{"formula": "(0 1 0) In2Ti3Se6 surface", "sg": "#12", "case": "16.0 Å film", "xc": "PBEsol", "γ_surf [J m-2]": 0.64}
{"formula": "(1 0 0) Al3Ag5 surface", "sg": "#12", "case": "4.6 Å film", "xc": "r2SCAN", "γ_surf [J m-2]": 0.96}
{"formula": "(0 1 0) CuUO4 surface", "sg": "#14", "case": "9.9 Å film", "xc": "LDA", "remark": "doubtful: it includes the strain energy of another functional's geometry", "γ_surf [J m-2]": 1.13}
{"formula": "(1 1 0) NiSe surface", "sg": "#136", "case": "9.1 Å film", "xc": "LDA", "remark": "doubtful: it includes the strain energy of another functional's geometry", "γ_surf [J m-2]": 1.39}
{"formula": "(0 1 0) Au2BaGeTe4 surface", "sg": "#23", "case": "4.0 Å film", "xc": "PBEsol", "γ_surf [J m-2]": 0.22}
{"formula": "(1 0 0) MnTiSb surface", "sg": "#129", "case": "6.1 Å film", "xc": "BLYP", "remark": "doubtful: it includes the strain energy of another functional's geometry", "γ_surf [J m-2]": 1.02}
{"formula": "(1 0 0) orthorhombic BeSiN2 surface", "sg": "#33", "case": "5.0 Å film", "xc": "MACE-MPA-0 (machine-learned potential)", "γ_surf [J m-2]": 2.09}
{"formula": "(1 1 0) AuPtCa2 surface", "sg": "#11", "case": "10.2 Å film", "xc": "r2SCAN", "γ_surf [J m-2]": 1.08}